Calculated properties

crystal	symmetry	functional	result
Mn3Rh	Immm	r2SCAN	electrons per atom (filled shells, Mn 3d) 5.5; band centre from the Fermi level (filled shells, Mn 3d) -3.46 eV; electrons per atom (filled shells, Rh 4d) 8.5; band centre from the Fermi level (filled shells, Rh 4d) -2.90 eV
CsLi3Ca4Br12	Im-3	r²SCAN+rVV10	electrons per atom (filled shells, Cs 5p) 6.0; band centre from the valence band top (filled shells, Cs 5p) -6.38 eV; electrons per atom (filled shells, Br 4p) 5.8; band centre from the valence band top (filled shells, Br 4p) -1.19 eV
Gd2Ti2O7	#36	r2SCAN	electrons per atom (filled shells, O 2p) 4.9; band centre from the valence band top (filled shells, O 2p) -2.16 eV
Hf2MnZn6	P-3m1	r2SCAN	electrons per atom (filled shells, Hf 5d) 3.6; band centre from the Fermi level (filled shells, Hf 5d) -1.84 eV; electrons per atom (filled shells, Mn 3d) 5.8; band centre from the Fermi level (filled shells, Mn 3d) -2.77 eV; electrons per atom (filled shells, Zn 3d) 9.9; band centre from the Fermi level (filled shells, Zn 3d) -7.49 eV